Computed values

Crystal	Case	Functional	Remark	Result
fluorinated anatase TiO2(101), with 5.2 terminal F and 5.2 bridging F per nm²	surface Ti atom (bonded to 5 O and F; 2.8 Å below the surface's top heavy atom; one of 6 alike)	PBEsol ΔSCF on r2SCAN+rVV10 geometries	its lab check passed, but had no case like this; its calibration, in a metal, may not carry over; functionals disagree widely; less sure for a transition metal in a compound	Ti 2p3/2 core-electron binding energy (CEBE) relative to vacuum after calibration to a single measured line 464.78 eV
clean TiN(100)	surface Ti atom (bonded to 5 N, and to Si of the adsorbate; 0.1 Å below the adsorbate-free surface's top heavy atom) beside reacted SiHCl3 (split into Cl2HSi (on Ti) and Cl (on Ti)), areal coverage of 0.86 per square nanometer	r2SCAN ΔSCF on r2SCAN+rVV10 geometries	its lab check passed, but had no case like this; its calibration, in a metal, may not carry over; other products may be lower	BE(Ti 2p3/2) relative to the Fermi edge with single-line experimental calibration 454.76 eV
pristine (001) facet of C54-type TiSi2	surface Ti atom (bonded to H and 8 Si, and to S of the adsorbate; level with the adsorbate-free surface's top heavy atom) beside reacted H2S (split into SH (on Si and Ti) and H (on Si and Ti)), areal coverage of 0.64 per square nanometer	PBEsol ΔSCF on r2SCAN+rVV10 geometries	its lab check passed, but had no case like this; the thin slab distorts; the surface is metastable, as it has a lower form; its calibration, in a metal, may not carry over; other products may be lower	BE(Ti 2p3/2) relative to the Fermi edge with single-line experimental calibration 453.93 eV
amorphous SiO2 sandwiched between TiN(001) electrodes with 1.7 additional O atoms/nm²	Ti atom (bonded to 1 O at 2.00 Å and 5 N at 2.08 to 2.28 Å; in the electrode's outer plane) in a stack	LAK ΔSCF on r2SCAN geometries	atoms' shifts narrowly missed their lab check; one small model of the interface	Ti 2p3/2 XPS peak position in binding energy (EF = 0, calibrated to one measured peak) 455.80 eV; Ti 2p core-level shift (CLS) with respect to the mean line inside the electrode 0.83 eV
monoclinic ZrO2(010) between TiN(001) electrodes with 5.5 more O per nm²	Ti atom (bonded to 1 O at 1.97 Å and 5 N at 2.08 to 2.18 Å; 4.2 Å from the defect's centre; in the electrode's outer plane) at H on O's site (2.0 Å into the monoclinic ZrO2(010) from the electrode's outer plane) in a stack	PBEsol ΔSCF on r2SCAN geometries	atoms' shifts narrowly missed their lab check; one small model of the interface; includes a wider rearrangement of the stack; atoms move off their sites	Ti 2p3/2 XPS peak position in binding energy (EF = 0, calibrated to one measured peak) 456.15 eV; Ti 2p binding energy shift with respect to the average peak position within the electrode without the defect 0.66 eV; ΔE_init(Ti 2p) relative to the mean binding energy inside the electrode of the defect-free cell 0.62 eV; screening term of ΔBE(Ti 2p) vs. avg. BE inside the electrode without the defect 0.04 eV
Ti3AlC(001)/m-HfO2(001)/Ti3AlC(001) stack	Ti atom (bonded to 2 C at 2.02 Å, 1 O at 2.05 Å and 2 Al at 2.83 to 2.91 Å; bonded to the added O; 2.2 Å into the electrode from the electrode's outer plane) at interstitial O (4.1 Å into the electrode from the electrode's outer plane) in a stack	LAK ΔSCF on r2SCAN geometries	atoms' shifts narrowly missed their lab check; one small model of the interface; the stack's own moments are left out	Ti 2p3/2 XPS peak position in binding energy (EF = 0, calibrated to one measured peak) 454.23 eV; Ti 2p binding energy shift with respect to the average peak position within the electrode without the defect 0.12 eV
Mo(110) with half a monolayer of O adsorbed at three-fold hollows in a (2×1) pattern	Ti atom (bonded to 4 Cl, and to 2 O of the surface) of intact adsorbed TiCl4, areal coverage of 0.89 per square nanometer	r2SCAN ΔSCF on r2SCAN+rVV10 geometries	its lab check passed, but had no case like this; partly dissociated, with a bond stretched by over 18%; its calibration, in a metal, may not carry over; at best metastable, as a reacted form is lower; less sure for a transition metal in a compound	BE(Ti 2p3/2) relative to the Fermi edge with single-line experimental calibration 455.83 eV
amorphous HfO2 sandwiched between TiN(001) electrodes with 5.2 additional O atoms/nm²	Ti atom (bonded to 5 N at 2.05 to 2.13 Å; 2.2 Å from the defect's centre; 2.0 Å into the electrode from the electrode's outer plane) at an N vacancy (4.3 Å into the electrode from the electrode's outer plane) in a stack	PBEsol ΔSCF on r2SCAN geometries	atoms' shifts narrowly missed their lab check; one small model of the interface; the stack has a lower, rebuilt form; includes a wider rearrangement of the stack	Ti 2p3/2 XPS peak position in binding energy (EF = 0, calibrated to one measured peak) 455.25 eV; Ti 2p binding energy shift with respect to the average peak position within the electrode without the defect -0.25 eV; ΔE_init(Ti 2p) relative to the mean binding energy inside the electrode of the defect-free cell -0.23 eV; screening term of ΔBE(Ti 2p) vs. avg. BE inside the electrode without the defect -0.02 eV
gaseous (cyclopentadienyl)trimethoxotitanium (TiCp(OMe)3)	Ti atom (bonded to 3 O and 5 C), free gas-phase molecule	HSE06 ΔSCF on r2SCAN+rVV10 geometries	its calibration, in a metal, may not carry over; less sure for a transition metal in a compound	Ti 2p3/2 core-electron binding energy (CEBE) relative to vacuum after calibration to a single measured line 462.17 eV
β-Si3N4(0001) termination carrying 6.0 NH2 + 6.0 NH per nm²	Ti atom (in C6H23HfN6Ti; bonded to 5 N) of the adsorbed product of the step Hf-N-H* + Ti(NMe2)4 → Hf-N-Ti(NMe2)3* + HNMe2 (earlier: HfCl4 binds at N-H and loses Cl as HCl, then NH3 replaces the grafted group's Cl with NH2, releasing HCl (three times)), areal coverage of 0.67 per square nanometer	HSE06 ΔSCF on r2SCAN+rVV10 geometries	its lab check passed, but had no case like this; its calibration, in a metal, may not carry over; the product may have lower forms; less sure for a transition metal in a compound	Ti 2p3/2 BE (vs. E_vac of the adsorbate-free surface, one-point calibration to experiment) 459.05 eV
amorphous SiO2 with an amorphous HfO2 overlayer	added Ti atom (bonded to 6 O at 1.78 to 2.27 Å; 0.4 Å into the amorphous HfO2 from the interface) at Ti on Hf's site (charge 0; 0.4 Å into the amorphous HfO2 from the interface) in a stack	PBEsol ΔSCF on HSE06 geometries	atoms' shifts narrowly missed their lab check; one small model of the interface; a final state kept from drawing electrons into an empty level	Ti 2p3/2 binding energy relative to the valence band maximum of amorphous HfO2, calibrated to one measured peak 456.87 eV
p(2×2)-O/Ir(111) (0.25 ML, fcc hollow)	Ti atom (bonded to 4 N, and to O of the surface) of intact adsorbed Ti(NMe2)4, areal coverage of 0.98 per square nanometer	RPBE ΔSCF on r2SCAN+rVV10 geometries	its lab check passed, but had no case like this; partly dissociated, with a bond stretched by over 18%; its calibration, in a metal, may not carry over; less sure for a transition metal in a compound	BE(Ti 2p3/2) relative to the Fermi edge with single-line experimental calibration 455.18 eV
amorphous Al2O3 sandwiched between TiN(001) electrodes with 5.2 additional O atoms/nm²	Ti atom (bonded to 2 O at 1.87 to 2.19 Å and 4 N at 2.05 to 2.21 Å; bonded to the added O; in the electrode's outer plane) at O on N's site (in the electrode's outer plane) in a stack	LAK ΔSCF on r2SCAN geometries	atoms' shifts narrowly missed their lab check; one small model of the interface; the stack has a lower, rebuilt form	Ti 2p3/2 XPS peak position in binding energy (EF = 0, calibrated to one measured peak) 455.90 eV; Ti 2p binding energy shift with respect to the average peak position within the electrode without the defect 0.99 eV